| Compound | Symmetry | System | Theory | Remark | Result | expt. |
|---|---|---|---|---|---|---|
| PtNi5Al6 | P4/mmm | - | PBEsol | - | near-Fermi-level density of states (DOS, window half-width ≈ 0.4 eV) 0.417 states/eV per atom | - |
| CoNiCuAl3 | P4mm | - | PBEsol | - | near-Fermi-level density of states (DOS, window half-width ≈ 0.2 eV) 0.327 states/eV per atom; spin polarisation in the vicinity of the Fermi level 17.09 %; G_VRH 88.25 GPa; VRH Young's modulus 224.2 GPa; elastic constant C11 234.5 GPa; elastic constant C12 130.6 GPa | - |
| ordered HgS0.6Se0.4 | C2 | (100) facet, film 14.2 angstroms in thickness | PBEsol | - | surface energy 0.32 J/m² | - |
| Pd2Bi | Cmc21 | (110) surface, 10.1 Å film | PBEsol | - | theoretical band-gap energy 0.00 eV | bulk Pd2Bi (B8_1, P63/mmc): band gap 0 eV (a metal, no gap) |
| TaGe2 | P6222 | (0001) surface, 6.7 Å film | PBEsol | - | surface energy 2.08 J/m² | - |
| ordered Hf0.75Zr0.25Co | R-3m | neutral antisite Co on the Zr sublattice, 32-atom cell, μ_i = μ_i(pure element) | r²SCAN+rVV10 | doubtful: it includes the strain energy of another functional's geometry | E_form 1.52 eV | - |
| Co2ZnSi | Fm-3m | - | vdW-DF3-opt2 | - | Fermi velocity averaged over the Fermi surface 2.668 10⁵ m/s | - |
| SrZnOTe | P63mc | (11-20) facet, film 10.4 angstroms in thickness | r2SCAN | - | theoretical band-gap energy 2.82 eV | - |
| B2 CoFe | Pm-3m | substitutional Sc on the Co site, dopant: Sc, 12.5% | HSE06 | - | near-Fermi-level density of states (DOS, window half-width ≈ 0.4 eV) 0.307 states/eV per atom; spin polarisation in the vicinity of the Fermi level -19.81 %; net spin magnetisation per cell 35.42 μ_B; highest spin magnetic moment among all atomic sites 3.215 μ_B | - |
| BaTi2Nb2O6 | Cmmm | substitutional N on the O site (6-fold site), on 1 of 18 sublattice sites | r2SCAN | - | substitutional energy 3.42 eV | - |
| CsInVCl6 | P312 | neutral interstitial vanadium, calculated in a cell of 27 atoms | PBEsol+SOC | not the ground state | net spin magnetisation per cell 8.074 μ_B; highest spin magnetic moment among all atomic sites 2.298 μ_B; maximum absolute m_orb over all atomic sites 0.060 μ_B | - |
| Fe2Al | I41/amd | - | PET-OMat-S (machine-learned potential) | doubtful: the cell is unstable against strain in DFT | bulk modulus K 137 GPa | - |